Simulation summary

r²SCAN+rVV10 predicts that a single Mo adatom on one layer of pseudomorphic Cu on Ru(0001) (remark: this method missed its lab check on metal adatoms; the added element's arrangement is assumed; one such structure, met by chance) has an adsorption energy from the free atom, once it has entered or rearranged the surface of -4.764 eV.
r²SCAN+rVV10 predicts that a Ta adatom on Cu(110) (remark: this method missed its lab check on metal adatoms; one such structure, met by chance) has an adsorption energy from the free atom, once it has entered or rearranged the surface of -6.153 eV.